HfPdZn4 (space group P4/mmm), neutral Pd-on-Zn antisite (13-fold site), 24-atom cell, from the pure elements by HSE06 (remark: doubtful: it includes the strain energy of another functional's geometry) => E_form -1.18 eV
TaTi2Sb (space group P42/mmc), neutral antisite Sb on the Ta sublattice, 32 atoms per supercell, pure elements as reference by rev-vdW-DF2 (remark: doubtful: it includes the strain energy of another functional's geometry) => E_form 0.52 eV
GaZnFe2 (space group P4/mmm), neutral missing Fe atom, 32 atoms per supercell, pure elements as reference by PBEsol => E_form 0.82 eV
Au3Pt2Y3 (space group P31m), neutral antisite Pt on the Au sublattice, 24 atoms per supercell, pure elements as reference by PET-OMat-S (machine-learned potential) => E_form -0.29 eV
HgNaKTe2 (space group I-4m2), neutral antisite Te on the Hg sublattice, 25 atoms per supercell, pure elements as reference by LDA (remark: doubtful: it includes the strain energy of another functional's geometry) => E_form 0.76 eV
Ta4CrFe3 (space group P4/mmm), neutral Ta vacancy (next to 8 Fe), 32-atom cell, from the pure elements by r²SCAN+rVV10 => E_form 4.09 eV
SrPt4Ge2 (space group P42/mnm), neutral Sr vacancy, 28-atom cell, from the pure elements by LAK (remark: doubtful: it includes the strain energy of another functional's geometry) => E_form 2.10 eV
IrCsS2 (space group P63/mmc), neutral missing Cs atom, 32 atoms per supercell, pure elements as reference by LDA (remark: doubtful: it includes the strain energy of another functional's geometry) => E_form 2.09 eV